r2SCAN on r2SCAN+rVV10 geometries gives a Hf atom (in a molecule with no bond to the surface; bonded to 4 O) of intact adsorbed Hf(OMe)4 on Ru(0001)-(1×1)-H with H in all fcc hollows (coverage 0.99 per nm²) (remark: the hole is probably overscreened in this small cell) a Bader atomic charge q(Hf) in the core-hole final state, hole charge counted of 2.66 e and a ΔN_Bader of the adsorbate (core-hole state minus ground state, overestimates charge transfer) of 0.39.